{"formula": "Cu₂HgSiS₄", "sg": "Pmn2₁, no. 31", "xc": "DD-r²SCANH with spin-orbit coupling", "theoretical energy gap [eV]": 1.58}
{"formula": "Ti3W2O12", "sg": "Pbcn", "xc": "DFT-HSE06", "theoretical energy gap [eV]": 3.76}
{"formula": "Th₃RuTe₂", "sg": "C2/m, no. 12", "xc": "DFT-HSE06", "theoretical energy gap [eV]": 0.00}
{"formula": "Sr₃Zn₄Sn₄", "sg": "Immm, no. 71", "xc": "r²SCAN+rVV10", "theoretical energy gap [eV]": 0.00}
{"formula": "Ho₄Zr₃O₁₂", "sg": "P1̄, no. 2", "xc": "DFT-HSE06", "remark": "4f levels left out", "theoretical energy gap [eV]": 5.85}
{"formula": "ordered ZnSe₀.₇₅S₀.₂₅", "sg": "R3m, no. 160", "xc": "DFT-HSE06", "theoretical energy gap [eV]": 2.53}
{"formula": "Cd2SnO4", "sg": "Pbam", "xc": "DFT-HSE06", "theoretical energy gap [eV]": 2.05}
{"formula": "SrAlSiN₃", "sg": "Pmn2₁, no. 31", "xc": "DD-RSH-CAM with spin-orbit coupling", "theoretical energy gap [eV]": 5.36}